Formula & Symmetry & Functional & Remark & Result \\
\hline
V2MnFe & P4/mmm & DFT (r2SCAN) & - & reflectance (λ = 450 nm) 49 %; reflectance (λ = 550 nm) 50 %; reflectance (λ = 633 nm) 47 %; reflectance (λ = 650 nm) 48 % \\
Ba2CuTaO6 & Fm-3m & DFT (r2SCAN) & - & energy above the convex hull 36 meV atom⁻¹; cohesive energy per atom 5.90 eV atom⁻¹; calculated density 7.79 g/cm^3; DFT+SOC formation energy -2.603 eV atom⁻¹ \\
Sc3Cu4Ge2 & P-62m & DFT (r2SCAN) & - & worst-axis ρ_0λ 20.3 ×10⁻¹⁶ Ω m² \\
Cs3Ag2NpBr9 & P-3m1 & r²SCAN+rVV10 & - & effective hole mass parallel to the ab plane 2.0 m₀; c-axis hole effective mass 6.0 m₀ \\
NbNi14Al & P4/mmm & r²SCAN with spin–orbit coupling & - & MAE/V 0.34 MJ/m³; magnetocrystalline energy 0.094 meV per magnetic atom; spin contribution to the magnetization 0.42 T \\
GaUCl5 & C2/c & r²SCAN+U & - & total magnetic moment per atom 0.29 μB/atom \\
Ti2NiAl & P4/mmm & DFT (r2SCAN) & - & occupation n_3d per Ti atom 3.0; occupied Ti 3d band center relative to the Fermi level -1.78 eV; occupation n_3d per Ni atom 8.8; occupied Ni 3d band center relative to the Fermi level -2.38 eV; occupation n_3p per Al atom 2.5; occupied Al 3p band center relative to the Fermi level -3.10 eV \\
SrTbCuS3 & Cmcm & DFT (r2SCAN) & 4f levels left out & energy above the convex hull 0.0 meV atom⁻¹; calculated density 5.13 g/cm^3 \\
Co2Ni8Pd & C2/m & DFT (r2SCAN) & - & slope of ln(magnetic moment) vs. ln(volume) 0.56; bulk modulus under hydrostatic loading 216 GPa \\
Sc7InS5 & Cmcm & DFT (r2SCAN) & - & unscreened plasma frequency 2.39 eV; rms Fermi velocity ⟨v_F²⟩^(1/2) 2.62 ×10⁵ m/s; figure of merit ρ_0λ 24.6 ×10⁻¹⁶ Ω m²; ω_p,min 1.93 eV; Drude plasma energy (maximum over directions) 2.80 eV; ρλ product along the best axis 17.8 ×10⁻¹⁶ Ω m² \\
C4H4N6O5 & P21/c & r²SCAN+rVV10 & - & occupation n_2p per N atom 2.9; occupied N 2p band centre relative to the VBM -6.62 eV \\
LiCrV(P2O7)2 & P1 & r²SCAN+U shifted to the HSE06 gap & - & 589 nm refractive index along an indicatrix axis inclined at 54° to b 1.76; 589 nm refractive index along an indicatrix axis inclined at 42° to b 1.86; refractive index n for 589 nm light polarised at 39° to the c axis 1.88 \\